compound; space group; system; experiment; method; remark; ΔE_f [eV]
Cr4GeSe8; F-43m, No. 216; neutral interstitial selenium, 26-site supercell, all Δμ = 0 relative to the elemental phases; -; DFT (LDA); doubtful: it includes the strain energy of another functional's geometry; 0.88
Hf3SSe3Te2; P3m1, No. 156; neutral missing sulfur atom, 36-site supercell, all Δμ = 0 relative to the elemental phases; -; PET-OMat-S (machine-learned potential); doubtful: it includes the strain energy of another functional's geometry; 3.90
Pt3Au; Pmmm, No. 47; neutral gold-on-platinum antisite (next to 2 Au and 10 Pt), 32-atom host supercell, Pt-rich regime; -; DFT-HSE06; doubtful: it includes the strain energy of another functional's geometry; -0.15
Y3GaN; Cmcm, No. 63; neutral missing nitrogen atom, 30-site supercell, all Δμ = 0 relative to the elemental phases; -; DFT-r2SCAN; -; 4.17
Ba2SrCaSe4; P2/m, No. 10; neutral missing selenium atom (next to 3 Ba, 1 Ca and 2 Sr), 32-site supercell, all Δμ = 0 relative to the elemental phases; -; DFT-PBEsol; -; 4.44
Na2ScSbTe4; P2/m, No. 10; neutral tellurium-on-antimony antisite, 32-site supercell, all Δμ = 0 relative to the elemental phases; -; SCAN+rVV10; doubtful: it includes the strain energy of another functional's geometry; 1.20
SrMg7Al5; Cm, No. 8; neutral interstitial helium, 26-site supercell, all Δμ = 0 relative to the elemental phases; -; OFR2; doubtful: it includes the strain energy of another functional's geometry; 1.76
Ti6Sn2O; Fm-3m, No. 225; neutral missing oxygen atom, 36-site supercell, all Δμ = 0 relative to the elemental phases; -; DFT-r2SCAN; -; 5.12
Hf3ZrC2N2; P4mm; neutral Hf vacancy (site 3 of 3), 32-atom cell, from the pure elements; -; DFT (LDA); doubtful: it includes the strain energy of another functional's geometry; 5.14
CdZn3S3Te; P3m1; neutral Zn vacancy (site 3 of 6), 48-atom cell, from the pure elements; -; DFT-PBEsol; -; 3.06
UPdCu4; F-43m, No. 216; neutral missing palladium atom, 24-site supercell, all Δμ = 0 relative to the elemental phases; -; DFT-r2SCAN; -; 2.78
CdZn2O3; Pm; neutral Cd vacancy (site 1 of 2), 24-atom cell, from the pure elements; -; DFT-HSE06; doubtful: it includes the strain energy of another functional's geometry; 5.38
Mg3Y3IrCuZn; P3, No. 143; neutral magnesium-on-yttrium antisite, 27-site supercell, all Δμ = 0 relative to the elemental phases; -; AM05; doubtful: it includes the strain energy of another functional's geometry; 0.97
MnNiSe2; P-3m1, No. 164; neutral interstitial argon, 36-site supercell, all Δμ = 0 relative to the elemental phases; -; PET-OMat-S (machine-learned potential); -; 4.89
BaBiBO4; P-1, No. 2; neutral missing boron atom, 28-site supercell, all Δμ = 0 relative to the elemental phases; -; SevenNet-0 (machine-learned potential); -; 8.87
ZrAuGa2; P4/mmm, No. 123; neutral zirconium-on-gold antisite, 32-site supercell, all Δμ = 0 relative to the elemental phases; -; r²SCAN+SOC; -; 0.46
Li2SnF6; P42/mnm, No. 136; neutral missing fluorine atom (site 1 of 2), 36-site supercell, all Δμ = 0 relative to the elemental phases; -; SevenNet-l3i5 (machine-learned potential); -; 4.22
Pb4SSeTe2; P2/m; neutral Se-on-S antisite, 32-atom cell, from the pure elements; -; DFT (LDA); doubtful: it includes the strain energy of another functional's geometry; 0.08
Ti4Pt3NiGe4; R3m, No. 160; neutral missing titanium atom (site 3 of 4), 36-site supercell, all Δμ = 0 relative to the elemental phases; -; r²SCAN+rVV10; doubtful: it includes the strain energy of another functional's geometry; 4.64
Ba2MgF6; P-3m1, No. 164; neutral interstitial lithium, 27-site supercell, all Δμ = 0 relative to the elemental phases; -; optB86b-vdW; doubtful: it includes the strain energy of another functional's geometry; 1.82
Pb3SnS4; R-3m, No. 166; neutral interstitial tin, 32-site supercell, all Δμ = 0 relative to the elemental phases; -; DFT-PBEsol; -; 2.73
Ti12NiAl3; P4/mmm, No. 123; neutral missing aluminum atom (site 2 of 2), 32-site supercell, all Δμ = 0 relative to the elemental phases; -; DFT-HSE06; doubtful: it includes the strain energy of another functional's geometry; 2.59
Cd2ZnSSe2; Pm; neutral Cd vacancy (site 1 of 4), 48-atom cell, from the pure elements; -; optB88-vdW; doubtful: it includes the strain energy of another functional's geometry; 2.90
HfZrCTe; P63mc, No. 186; neutral interstitial hydrogen, 32-site supercell, all Δμ = 0 relative to the elemental phases; -; DFT-HSE06; doubtful: it includes the strain energy of another functional's geometry; 0.97
LaZrAs; P4/nmm, No. 129; neutral missing arsenic atom, 24-site supercell, all Δμ = 0 relative to the elemental phases; -; PET-OMAD-S (machine-learned potential); -; 3.94
Ba3Ru2NiO9; P-3m1, No. 164; neutral missing barium atom (site 2 of 2), 30-site supercell, all Δμ = 0 relative to the elemental phases; -; TPSS; "not the ground state; doubtful: it includes the strain energy of another functional's geometry"; 7.57
In2Al2PAs3; Amm2, No. 38; neutral interstitial aluminum, 32-site supercell, all Δμ = 0 relative to the elemental phases; -; DFT (LDA); doubtful: it includes the strain energy of another functional's geometry; 2.82
Zr4C2SbS; P-6m2; neutral Zr vacancy (site 2 of 2), 32-atom cell, from the pure elements; -; DFT (LDA); doubtful: it includes the strain energy of another functional's geometry; 4.70
Ni; -; neutral monovacancy, 27-site supercell, all Δμ = 0 relative to the elemental phases; Ni (Fm-3m): vacancy formation energy = 1.74 eV; DFT-PBEsol; -; 1.74
Rb3NbSeTe3; R3m, No. 160; neutral selenium-on-tellurium antisite, 32-site supercell, all Δμ = 0 relative to the elemental phases; -; DFT-HSE06; doubtful: it includes the strain energy of another functional's geometry; -0.62
Hf2ZrS4Se2; P-3m1, No. 164; neutral interstitial zirconium, 36-site supercell, all Δμ = 0 relative to the elemental phases; -; OFR2; doubtful: it includes the strain energy of another functional's geometry; -1.80
CdSnBi2; I-42d, No. 122; neutral missing cadmium atom, 32-site supercell, all Δμ = 0 relative to the elemental phases; -; DFT-HSE06; doubtful: it includes the strain energy of another functional's geometry; 1.16